DFT results

Formula	System	Functional	Remark	Result
SiH3Cl(ads) → SiH2Cl(ads) + H(ads) on Me-amd-precovered (3.2 nm⁻²) Co/Si-terminated CoSi(100)	1.56 nm² cell, Me-amd: N,N'-dimethylacetamidinate	harmonic transition-state theory on r2SCAN+rVV10//rev-vdW-DF2	the same calculation in rev-vdW-DF2 missed its lab check on clean surfaces' barriers; the surface itself rearranges; the layer rearranges into a higher form than its reference, and a lower one may exist; it may split as it lands; the layer has a lower arrangement that the search missed; the slab's lower magnetic state isn't used	log10 of the forward rate constant in s⁻¹ (200 °C) 11.7; log10 of the forward rate constant in s⁻¹ (300 °C) 12.0; log10 of the forward rate constant in s⁻¹ (400 °C) 12.2
decomposition of surface-bound Al(CH3)F2 to surface-bound Al(CH3)F and fluorine adatom on Rh(100)	-	harmonic transition-state theory on rev-vdW-DF2	this method missed its lab check on barriers	log10 of the forward rate constant in s⁻¹ (200 °C) 4.0; log10 of the forward rate constant in s⁻¹ (300 °C) 5.6; log10 of the forward rate constant in s⁻¹ (400 °C) 6.7; log10 of the backward rate constant in s⁻¹ (300 °C, per site at unit coverages) 9.7; log10 of the reaction probability per collision from the gas (300 °C) -0.6
AlH2F(ads) → AlHF(ads) + H(ads) on Al-terminated Ni2Al3(10-11)	-	harmonic transition-state theory on rev-vdW-DF2	this method missed its lab check on barriers	log10 of the forward rate constant in s⁻¹ (200 °C) 8.8; log10 of the forward rate constant in s⁻¹ (300 °C) 9.5; log10 of the forward rate constant in s⁻¹ (400 °C) 10.1; log10 of the backward rate constant in s⁻¹ (300 °C, per site at unit coverages) 9.5; log10 of the reaction probability per collision from the gas (300 °C) 0.0
ALD surface step MoBr4* + Si* → MoBr3* + SiBr* on Mo(110) with 10.7 nm⁻² of preadsorbed Si	simulation cell of 1.12 nm² in the surface plane	harmonic transition-state theory on RPBE//rev-vdW-DF2	an adsorbed state may be short-lived; may be too fast, as any rise to the separated fragments isn't counted	log10 of the forward rate constant in s⁻¹ (200 °C, per site at unit coverages) 7.5; log10 of the forward rate constant in s⁻¹ (300 °C, per site at unit coverages) 8.3; log10 of the forward rate constant in s⁻¹ (400 °C, per site at unit coverages) 8.9
reaction Nb(Cp)* → Nb(cyclo[CCHCHCHCH])* + H* on Si-terminated NbSi2(10-12) precovered with 15.6 Si per nm²	simulation cell of 1.53 nm² in the surface plane	harmonic transition-state theory on optB88-vdW//rev-vdW-DF2	the same calculation in rev-vdW-DF2 missed its lab check on clean surfaces' barriers; the surface itself rearranges; the layer rearranges into a lower form than its reference; an adsorbed state may be short-lived; the layer has a lower arrangement that the search missed; the saddle has no imaginary mode on a rigid slab; counts from the reactant's rearranged layer; the layer is metastable; the barrier may be too low, as DFT didn't follow the whole path; the saddle is mainly another motion than the bond's breaking; may be too fast, as any rise to the separated fragments isn't counted	log10 of the forward rate constant in s⁻¹ (200 °C) -3.8; log10 of the forward rate constant in s⁻¹ (300 °C) -1.0; log10 of the forward rate constant in s⁻¹ (400 °C) 0.9
elementary step SiHCl3(ads) → SiCl3(ads) + H(ads) on CO-precovered (5.7 nm⁻²) δ-Ni2Si(100) with Ni termination, indexed in the b < a < c setting	simulation cell of 1.05 nm² in the surface plane	harmonic transition-state theory on optB88-vdW//rev-vdW-DF2	the same calculation in rev-vdW-DF2 missed its lab check on clean surfaces' barriers; the layer rearranges into a higher form than its reference, and a lower one may exist; it may split as it lands; may be too fast, as any rise to the separated fragments isn't counted	log10 of the forward rate constant in s⁻¹ (200 °C) 12.1; log10 of the forward rate constant in s⁻¹ (300 °C) 12.4; log10 of the forward rate constant in s⁻¹ (400 °C) 12.5
SiHCl3(ads) → SiCl3(ads) + H(ads) on TaSi2(10-12) (Si termination, Br precoverage 7.9 nm⁻²)	simulation cell of 1.53 nm² in the surface plane	harmonic transition-state theory on rev-vdW-DF2	this method missed its lab check on clean surfaces' barriers; the surface itself rearranges; the layer has a lower arrangement that the search missed; the barrier may be too high, as the path starts above the reactants' lowest state; the layer rearranges into a higher form than its reference, and a lower one may exist; may include a further rebuilding of the surface; may be too fast, as any rise to the separated fragments isn't counted	log10 of the forward rate constant in s⁻¹ (200 °C) -9.8; log10 of the forward rate constant in s⁻¹ (300 °C) -5.9; log10 of the forward rate constant in s⁻¹ (400 °C) -3.2
reaction Ti(CH3)Cp2* → Ti(CH3)(Cp)* + (Cp)* on Si-terminated TiSi(210) (axes b < c < a)	-	harmonic transition-state theory on rev-vdW-DF2	this method missed its lab check on barriers; the barrier may be too low, as DFT didn't follow the whole path	log10 of the forward rate constant in s⁻¹ (200 °C) 11.7; log10 of the forward rate constant in s⁻¹ (300 °C) 12.0; log10 of the forward rate constant in s⁻¹ (400 °C) 12.2; log10 of the backward rate constant in s⁻¹ (300 °C, per site at unit coverages) 3.7
CNH2(ads) → CNH(ads) + H(ads) on Si-terminated Mo5Si3(110)	-	harmonic transition-state theory on RPBE//rev-vdW-DF2	-	log10 of the forward rate constant in s⁻¹ (200 °C) -4.2; log10 of the forward rate constant in s⁻¹ (300 °C) -1.3; log10 of the forward rate constant in s⁻¹ (400 °C) 0.8; log10 of the backward rate constant in s⁻¹ (300 °C, per site at unit coverages) 2.3
SiH2Br* → SiH2* + Br* on Si-terminated HfSi(210) (b < c < a)	-	harmonic transition-state theory on RPBE//rev-vdW-DF2	-	log10 of the forward rate constant in s⁻¹ (200 °C) 8.7; log10 of the forward rate constant in s⁻¹ (300 °C) 9.4; log10 of the forward rate constant in s⁻¹ (400 °C) 9.8; log10 of the backward rate constant in s⁻¹ (300 °C, per site at unit coverages) 5.8
the reaction Hf(NH2)Br2* → Hf(NH2)Br* + Br* on Hf/N-terminated HfN(100)	-	harmonic transition-state theory on rev-vdW-DF2	this method missed its lab check on barriers	log10 of the forward rate constant in s⁻¹ (200 °C) 10.3; log10 of the forward rate constant in s⁻¹ (300 °C) 10.7; log10 of the forward rate constant in s⁻¹ (400 °C) 10.9; log10 of the backward rate constant in s⁻¹ (300 °C, per site at unit coverages) 9.7
SiH2I2(ads) → SiHI2(ads) + H(ads) on Mo3Si(110) (Si termination, Br precoverage 7.4 nm⁻²)	simulation cell of 1.35 nm² in the surface plane	harmonic transition-state theory on optB88-vdW//rev-vdW-DF2	the same calculation in rev-vdW-DF2 missed its lab check on clean surfaces' barriers; the layer rearranges into a higher form than its reference, and a lower one may exist; only an estimate, as no saddle converged	log10 of the forward rate constant in s⁻¹ (200 °C) 1.1; log10 of the forward rate constant in s⁻¹ (300 °C) 3.1; log10 of the forward rate constant in s⁻¹ (400 °C) 4.5
bond-scission step SiHN(C(CH3)(NCH3))(CH3)* -> SiN(C(CH3)(NCH3))(CH3)* + H* on Ni/Si-terminated NiSi(010) in the b < a < c axis setting	-	harmonic transition-state theory on RPBE//rev-vdW-DF2	-	log10 of the forward rate constant in s⁻¹ (200 °C) 9.3; log10 of the forward rate constant in s⁻¹ (300 °C) 10.1; log10 of the forward rate constant in s⁻¹ (400 °C) 10.6; log10 of the backward rate constant in s⁻¹ (300 °C, per site at unit coverages) 2.6
reaction Al(N(CH3)2)2(hfac)* → Al(N(CH3)2)(hfac)* + N(CH3)2* on Al/Cu-terminated η2-CuAl(001) (axes b < c < a)	hfac: hexafluoroacetylacetonate	harmonic transition-state theory on optB88-vdW//rev-vdW-DF2	the same calculation in rev-vdW-DF2 missed its lab check on barriers	log10 of the forward rate constant in s⁻¹ (200 °C) 6.2; log10 of the forward rate constant in s⁻¹ (300 °C) 7.3; log10 of the forward rate constant in s⁻¹ (400 °C) 8.1; log10 of the backward rate constant in s⁻¹ (300 °C, per site at unit coverages) 6.4; log10 of the reaction probability per collision from the gas (300 °C) 0.0
Ir(CH2CHCH2)3* → Ir(CH2CHCH2)2(CH2CCH2)* + H* on Ir(111) precovered with 1.9 CH2CHCH2/nm²	simulation cell of 1.61 nm² in the surface plane	harmonic transition-state theory on RPBE//rev-vdW-DF2	may be too fast, as any rise to the separated fragments isn't counted; the reactant is unbound in this method, so this means little	log10 of the forward rate constant in s⁻¹ (200 °C) 8.1; log10 of the forward rate constant in s⁻¹ (300 °C) 8.8; log10 of the forward rate constant in s⁻¹ (400 °C) 9.4
the reaction Zr(N(CH3)2)3(Cp)* → Zr(N(CH3)2)3* + (Cp)* on Si-terminated ZrSi2(021) (axes c < a < b)	-	harmonic transition-state theory on optB88-vdW//rev-vdW-DF2	the same calculation in rev-vdW-DF2 missed its lab check on barriers; the path may rise further; only an estimate, as no saddle converged	log10 of the forward rate constant in s⁻¹ (200 °C) 4.2; log10 of the forward rate constant in s⁻¹ (300 °C) 5.9; log10 of the forward rate constant in s⁻¹ (400 °C) 7.2; log10 of the backward rate constant in s⁻¹ (300 °C, per site at unit coverages) 1.7; log10 of the reaction probability per collision from the gas (300 °C) -2.4
transfer of one chlorine atom from AlCl3* to the surface, leaving AlCl2*, on Al/Sc-terminated Al3Sc(111) at an initial coverage of 16.4 Al* per nm²	simulation cell of 1.16 nm² in the surface plane	harmonic transition-state theory on RPBE//rev-vdW-DF2	the surface itself rearranges; an adsorbed state may be short-lived; may be too fast, as any rise to the separated fragments isn't counted; further bonds break past the saddle	log10 of the forward rate constant in s⁻¹ (200 °C) 8.4; log10 of the forward rate constant in s⁻¹ (300 °C) 9.2; log10 of the forward rate constant in s⁻¹ (400 °C) 9.8
the reaction Zr(CH3)Cp2* → ZrCp2* + CH3* on Al-terminated D023-ZrAl3(110)	-	harmonic transition-state theory on r2SCAN+rVV10//rev-vdW-DF2	the same calculation in rev-vdW-DF2 missed its lab check on barriers	log10 of the forward rate constant in s⁻¹ (200 °C) 7.2; log10 of the forward rate constant in s⁻¹ (300 °C) 8.2; log10 of the forward rate constant in s⁻¹ (400 °C) 8.9; log10 of the backward rate constant in s⁻¹ (300 °C, per site at unit coverages) 6.6
the reaction TiF4* → TiF3* + F* on Al-terminated Al3Ti(110) precovered with 3.6 CH3CH(CH2)CH3 per nm²	1.4 nm² cell	harmonic transition-state theory on r2SCAN+rVV10//rev-vdW-DF2	the same calculation in rev-vdW-DF2 missed its lab check on clean surfaces' barriers; the saddle has no imaginary mode on a rigid slab; the layer rearranges into a higher form than its reference, and a lower one may exist; may be too fast, as any rise to the separated fragments isn't counted	log10 of the forward rate constant in s⁻¹ (200 °C) 4.0; log10 of the forward rate constant in s⁻¹ (300 °C) 5.5; log10 of the forward rate constant in s⁻¹ (400 °C) 6.7; log10 of the reaction probability per collision from the gas (300 °C, if the layer doesn't block it) 0.0
AlH(CH3)2(ads) → AlH(CH3)(ads) + CH3(ads) on NiAl(100) with Al termination	-	harmonic transition-state theory on rev-vdW-DF2	this method missed its lab check on barriers; the saddle has no imaginary mode on a rigid slab	log10 of the forward rate constant in s⁻¹ (200 °C) 12.6; log10 of the forward rate constant in s⁻¹ (300 °C) 12.6; log10 of the forward rate constant in s⁻¹ (400 °C) 12.6; log10 of the backward rate constant in s⁻¹ (300 °C, per site at unit coverages) 6.0; log10 of the reaction probability per collision from the gas (300 °C) 0.0
breakdown of Pt(CH2CHCH2)2 already adsorbed on platinum (111) into Pt(CH2CHCH2)* and CH2CHCH2*	-	harmonic transition-state theory on rev-vdW-DF2	this method missed its lab check on barriers	log10 of the forward rate constant in s⁻¹ (200 °C) 8.1; log10 of the forward rate constant in s⁻¹ (300 °C) 9.0; log10 of the forward rate constant in s⁻¹ (400 °C) 9.7; log10 of the backward rate constant in s⁻¹ (300 °C, per site at unit coverages) 6.6; log10 of the reaction probability per collision from the gas (300 °C) 0.0
the reaction CoCp(CO)2* + O* → Co(CO)2* + cyclo[CH(O)CHCHCHCH]* on Co(0001)	-	harmonic transition-state theory on r2SCAN+rVV10//rev-vdW-DF2	the same calculation in rev-vdW-DF2 missed its lab check on barriers; its magnetic state may differ from rev-vdW-DF2's; the path may rise further; a lower path, on which other bonds change too, may exist; only an estimate, as no saddle converged	log10 of the forward rate constant in s⁻¹ (200 °C, per site at unit coverages) -16.0; log10 of the forward rate constant in s⁻¹ (300 °C, per site at unit coverages) -11.1; log10 of the forward rate constant in s⁻¹ (400 °C, per site at unit coverages) -7.6; log10 of the backward rate constant in s⁻¹ (300 °C, per site at unit coverages) -4.7
the reaction W(CH3)6* → W(CH2)(CH3)5* + H* on Si-terminated tetragonal WSi2(112) precovered with 4.8 I per nm²	1.24 nm² cell	harmonic transition-state theory on r2SCAN+rVV10//rev-vdW-DF2	the same calculation in rev-vdW-DF2 missed its lab check on clean surfaces' barriers; the surface itself rearranges; the layer rearranges into a higher form than its reference, and a lower one may exist; a lower path, on which other bonds change too, may exist; only an estimate, as no saddle converged; may be too fast, as any rise to the separated fragments isn't counted	log10 of the forward rate constant in s⁻¹ (200 °C) -13.5; log10 of the forward rate constant in s⁻¹ (300 °C) -9.1; log10 of the forward rate constant in s⁻¹ (400 °C) -6.0; log10 of the reaction probability per collision from the gas (300 °C, if the layer doesn't block it) -22.1
reaction Pt(CH2CHCH2)2* → Pt(CH2CHCH2)(CH2CHCH)* + H* on Si-terminated PtSi(011) (axes b < a < c) precovered with 3.8 N(CH3)2 per nm²	simulation cell of 1.58 nm² in the surface plane	harmonic transition-state theory on optB88-vdW//rev-vdW-DF2	the same calculation in rev-vdW-DF2 missed its lab check on clean surfaces' barriers; may be too fast, as any rise to the separated fragments isn't counted	log10 of the forward rate constant in s⁻¹ (200 °C) -1.8; log10 of the forward rate constant in s⁻¹ (300 °C) 0.7; log10 of the forward rate constant in s⁻¹ (400 °C) 2.6; log10 of the reaction probability per collision from the gas (300 °C, if the layer doesn't block it) -1.0